| formula | system | theory | remark | result |
|---|---|---|---|---|
| bare θ-TaN(0001), ending in Ta | ordered monolayer of the thiol C4H10S (R-SH → RS* + ½ H2, R = butyl) | BEEF-vdW on rev-vdW-DF2 geometries | not checked against measurements; the uncoated surface has a lower, rebuilt form; a small difference, which magnifies errors | reaction energy per added molecule (on going from 3.84 to 4.48 per nm², negative if favourable) -2.6 eV; reaction energy per added molecule (on going from 4.48 to 5.38 per nm², negative if favourable) -1.1 eV |
| amorphous oxide with a metal composition of In:Ga:Zn = 1:4:1 | O atom (bonded to 2 Ga and 1 Zn at 1.83 to 2.07 Å), non-defective cell, melt-quench realization 3 | r2SCAN with semicore states | such values missed their lab check; a learned potential made the glass | quadrupole coupling C_Q of ¹⁷O 5.94 MHz |
| a single Co adatom on two layers of pseudomorphic Ta on Mo(110) | - | r2SCAN+rVV10 | functionals disagree on its spin; the added element's arrangement is assumed | distance to the nearest Ta atom (at the easiest hop's saddle) 2.45 Å; height above the clean surface's outermost atom (at the easiest hop's saddle) 1.95 Å; Bader charge (at the easiest hop's saddle) -0.33 e; magnitude of its Hirshfeld spin moment (at the easiest hop's saddle) 1.92 μB |
| wurtzite AlN co-doped with Ca (16.7% of cation sites) and Si (16.7% of cation sites) | (0001) film, +2% biaxial strain, Al32Ca8Si8N48 SQS cell, homogeneous polarization switching via the h-BN-like structure | DFT (LDA) | the same calculation in r2SCAN+rVV10 missed its lab check; real films switch at far lower fields | intrinsic coercive field from the path's steepest slope (forward) 31.4 MV/cm; intrinsic coercive field from the path's steepest slope (backward) 31.9 MV/cm |